Calculations on ZnRbIBr2 [P2_1/m] with r²SCAN+rVV10 yield a n(Rb 4p) per atom summed over filled states of 6.0, a VBM-referenced center of mass of the occupied Rb 4p partial DOS of -9.34 eV, a n(Zn 3d) per atom summed over filled states of 10, a VBM-referenced center of mass of the occupied Zn 3d partial DOS of -5.54 eV, a n(I 5p) per atom summed over filled states of 5.6 and a VBM-referenced center of mass of the occupied I 5p partial DOS of -0.77 eV.
Calculations on Ni2Pt5Cu2 [C2/m] with DFT-r2SCAN yield a n(Ni 3d) per atom summed over filled states of 8.7, an occupied Ni 3d band center relative to the Fermi level of -2.06 eV, a n(Pt 5d) per atom summed over filled states of 9.0, an occupied Pt 5d band center relative to the Fermi level of -3.50 eV, a n(Cu 3d) per atom summed over filled states of 9.7 and an occupied Cu 3d band center relative to the Fermi level of -2.52 eV.
With DFT-r2SCAN, we obtain for AlTi4GeC2 [P-6m2] a n(Ti 3d) per atom summed over filled states of 2.8, an occupied Ti 3d band center relative to the Fermi level of -2.46 eV, a n(Al 3p) per atom summed over filled states of 2.4, an occupied Al 3p band center relative to the Fermi level of -2.54 eV, a n(Ge 4s) per atom summed over filled states of 1.5 and an occupied Ge 4s band center relative to the Fermi level of -8.75 eV.
Calculations on B2 RuZr with DFT-r2SCAN yield a n(Zr 4d) per atom summed over filled states of 2.9, an occupied Zr 4d band center relative to the Fermi level of -2.97 eV, a n(Ru 4d) per atom summed over filled states of 7.4 and an occupied Ru 4d band center relative to the Fermi level of -2.81 eV.
With r²SCAN+rVV10, we obtain for SnMgK2Br6 [P2_1/c] a n(K 3p) per atom summed over filled states of 6.0, a VBM-referenced center of mass of the occupied K 3p partial DOS of -12.56 eV, a n(Sn 5s) per atom summed over filled states of 1.9, a VBM-referenced center of mass of the occupied Sn 5s partial DOS of -4.75 eV, a n(Sn 5p) per atom summed over filled states of 1.4 and a n(Br 4p) per atom summed over filled states of 5.6.
Calculations on Sn2NiFeTa2 [I-42d] with DFT-r2SCAN yield a n(Ta 5d) per atom summed over filled states of 4.0, a VBM-referenced center of mass of the occupied Ta 5d partial DOS of -2.08 eV, a n(Fe 3d) per atom summed over filled states of 7.0, a VBM-referenced center of mass of the occupied Fe 3d partial DOS of -1.28 eV, a n(Ni 3d) per atom summed over filled states of 8.8 and a VBM-referenced center of mass of the occupied Ni 3d partial DOS of -2.51 eV.
With r²SCAN+rVV10, we obtain for C10H8CaCuO11 [C2/c] a n(O 2p) per atom summed over filled states of 4.8 and a VBM-referenced center of mass of the occupied O 2p partial DOS of -3.86 eV.
With r²SCAN+rVV10, we obtain for C6H10MnN8O [P-1] a n(N 2p) per atom summed over filled states of 3.3, a VBM-referenced center of mass of the occupied N 2p partial DOS of -5.62 eV, a n(H 1s) per atom summed over filled states of 0.6 and a VBM-referenced center of mass of the occupied H 1s partial DOS of -6.83 eV.
Calculations on AuPd3Ca4 [P4/mmm] with DFT-r2SCAN yield a n(Pd 4d) per atom summed over filled states of 9.7, an occupied Pd 4d band center relative to the Fermi level of -2.70 eV, a n(Au 5d) per atom summed over filled states of 9.8 and an occupied Au 5d band center relative to the Fermi level of -4.87 eV.
With DFT-r2SCAN, we obtain for Sc2ZnN [Cmcm] a n(Sc 3d) per atom summed over filled states of 1.8, an occupied Sc 3d band center relative to the Fermi level of -2.37 eV, a n(Zn 3d) per atom summed over filled states of 9.9, an occupied Zn 3d band center relative to the Fermi level of -7.19 eV, a n(N 2p) per atom summed over filled states of 4.2 and an occupied N 2p band center relative to the Fermi level of -4.15 eV.
With DFT-r2SCAN, we obtain for Ag2Pd3Mn [Cmmm] a n(Mn 3d) per atom summed over filled states of 5.4, an occupied Mn 3d band center relative to the Fermi level of -3.11 eV, a n(Pd 4d) per atom summed over filled states of 9.5, an occupied Pd 4d band center relative to the Fermi level of -2.38 eV, a n(Ag 4d) per atom summed over filled states of 9.8 and an occupied Ag 4d band center relative to the Fermi level of -4.40 eV.
Calculations on Sn2Pd8B [Immm] with DFT-r2SCAN yield a n(B 2p) per atom summed over filled states of 2.2 and an occupied B 2p band center relative to the Fermi level of -4.37 eV.